Q: What does r2SCAN+D3(BJ) give for AsSb3S3Te3 (space group Pm)?
A: The cell volume per atom is 28.1 Å³ per atom.

Q: What does vdW-DF3-opt1 give for SnPt4S3Se7 (space group P3m1) (-2.25% biaxial strain in the (0001) plane) (remark: doubtful: the result may owe much to the strain of another method's geometry)?
A: The calculated E_g (direct) is 0.734 eV.

Task: estimate the GAM result for Y5SeP4 (space group R-3m).
Answer: density of states within about 0.2 eV of the Fermi energy 0.201 states/eV per atom

Q: What does PET-OMat-S (machine-learned potential) give for Zr2In2Se3S3 (space group Pm) (biaxial ε_∥ = +3%, (001) plane)?
A: The energy difference ΔE with respect to the unstrained lattice is 7.320 meV per atom and the average in-plane stress (tensile positive) is 1.374 GPa.